We ran rev-vdW-DF2 on Al(CH3CH(CH2)CH3)3Br(a) → Al(CH3CH(CH2)CH3)2Br(a) + CH3CH(CH2)CH3(a) on Al-terminated D0_23-type ZrAl3(110) (remark: this method missed its lab check; only an estimate, as no saddle converged) and found that its transition-state energy relative to the adsorbed reactant is 0.30 eV. When the reaction Zr(CH3O)(MeCp)* → Zr(CH3O)* + (MeCp)* on Si-terminated ZrSi2(021) (axes c < a < b) is calculated with RPBE//rev-vdW-DF2 (remark: close to its periodic image, so may depend on the cell's size; the barrier may be too low, as DFT didn't follow the whole path; a much lower path may exist), the transition-state energy relative to the adsorbed reactant is 1.70 eV. When Rh(Me-amd)(CO)2(ads) → Rh(CH3NC(CH3)NCH2)(CO)2(ads) + H(ads) on the Rh(111) surface precovered with 5.7 NH per nm² (1.57 nm² cell, Me-amd: N,N'-dimethylacetamidinate) is calculated with RPBE//rev-vdW-DF2, the transition-state energy relative to the adsorbed reactant is 1.82 eV, the apparent activation energy relative to the gas-phase reactant is 1.56 eV and the transition-state energy relative to that on the clean surface, both referenced to the gas phase is 2.11 eV. When the dissociation of adsorbed (CH3)3CNH2 into adsorbed (CH3)3CNH and H on I-precovered Mo(110) (5.3 I atoms per nm²) (1.12 nm² of surface per periodic cell) is calculated with r2SCAN+rVV10//rev-vdW-DF2 (remark: the same calculation in rev-vdW-DF2 missed its lab check on clean surfaces' barriers; the layer rearranges into a higher form than its reference, and a lower one may exist), the transition-state energy relative to the adsorbed reactant is 1.04 eV and the transition-state energy relative to that on the clean surface, both referenced to the gas phase is 0.95 eV.